First-principles data

cubic NiAl (space group Pm-3m), V substituting for Al at the (112) antiphase boundary, one half-crystal displaced by 1/2[11-1] relative to the other by r2SCAN meta-GGA → magnetic moment of the vanadium atom on the lattice site closest to the fault 1.30 μB, magnetic moment of V far from the fault 0.22 μB
Ti3SiC2 (space group P63/mmc), V migration by the interstitial mechanism by PBEsol on r²SCAN geometries → magnetic moment of the vanadium atom in the minimum-energy configuration 0 μB
cubic HfN (space group Fm-3m), vacancy-assisted vanadium migration, replacing hafnium, with a hafnium-site vacancy as its partner by optB86b-vdW on r²SCAN geometries → V magnetic moment at the saddle point 0 μB